NbIrSi [Pnma] by HSE -> density of states within about 0.4 eV of the Fermi level 0.207 states/eV per atom
In7PAs2Sb4 [R3m] by GGA-PBEsol -> volume 31.4 Å³/atom
rhombohedral NiGeO3 [R-3, rhombohedral], R-3 site ordering, fraction of unlike pairs = 25% by vdW-DF-C09 -> largest spin moment on one atom 1.552 μB
C5H10N10S2 [P-1] by r2SCAN+D3(BJ) (remark: doubtful: two programs disagree under rVV10) -> hole mass (harmonic mean over directions) 7.778 m_e